First-principles data

In2Ga5N7 [I-4m2] by GGA-PBEsol => electron effective mass 0.10 mₑ
KZnF3 [Pm-3m], on the lattice of KCdF3 by GGA-PBEsol => electron effective mass 0.42 mₑ
YAlO₃ (yttrium orthoaluminate) [No. 74], uniaxially strained by +1.5% along [001] by AM05 => electron effective mass 0.80 mₑ
Al2TeSe [R3m] by DFT-LDA (remark: doubtful) => electron effective mass 0.37 mₑ
InSc₅N₆ [No. 146], lattice parameters set to InGa₅N₆ values by GGA-PBEsol => electron effective mass 1.36 mₑ
TaNb₂AsO₁₀ [No. 6] by r²SCAN => electron effective mass 0.75 mₑ
GeF₂ (germanium difluoride) [No. 62], -1.5% (001) biaxial strain by DFT-LDA => electron effective mass 1.00 mₑ
WMoS₄ [No. 6], biaxially strained by +2.25% in the (001) plane, cell otherwise fixed by GFN1-xTB (tight binding) (remark: doubtful) => electron effective mass 0.69 mₑ
Ga₂AlPAs₂ [No. 44], biaxially strained by +1% in the (001) plane, cell otherwise fixed by mBJ => electron effective mass 0.12 mₑ
SrCaTiO4 [I4mm], -2% biaxial strain in the (001) plane by RPBE (remark: doubtful) => electron effective mass 0.59 mₑ
Cd₃HgS₂Se₂ [No. 25], biaxially strained by +1.5% in the (100) plane, cell otherwise fixed by PBE+D3(BJ) (remark: doubtful: the gap is so narrow that the bands may be inverted) => electron effective mass 0.04 mₑ
Ga₂ScAlO₆ [No. 148] by WC => electron effective mass 0.39 mₑ